[DD-r2SCANH with spin-orbit coupling] α-PbO2-type stannic oxide (Pbcn, #60): excess of the smallest direct bandgap over the fundamental bandgap at the DD-r2SCANH level = 0.00 eV
[r2SCAN+rVV10] Ga2Te3 (I-4): net spin moment = 0.0 μ_B/atom
[DFT-PBEsol] Th3ZrTiN5 (Cm, #8): average surface energy γ_avg of the Wulff particle = 1.26 J/m2, relative area of the most exposed facet family in the Wulff construction = 59 %, equilibrium crystal shape (ECS) flatness = 1, degree of elongation of the equilibrium particle shape = 1.12, sphericity of the Wulff shape = 0.84, formation energy at a particle size of 5 nm = -1.465 eV atom⁻¹
[DFT-r2SCAN] Ba3CeIr2O9 (P63/mmc): D_calc = 8.09 g/cm^3, E_coh per atom = 5.74 eV atom⁻¹
[DFT-HSE06] ordered Mg0.75Cd0.25B4 (Pm, #6): calculated smallest valence-to-conduction band separation at the same k-point = 0.84 eV, calculated SOC-corrected band gap = 0.46 eV
[r2SCAN+U] ilmenite-type CuVO3 (R-3, #148): average volume per atom = 10 Å3/atom
[r2SCAN+rVV10] As6S5 (P1, #1): incompressibility = 12 GPa
[DFT-r2SCAN] CdGe2O5 (C2/c, #15): net spin moment = 0.0 μ_B/atom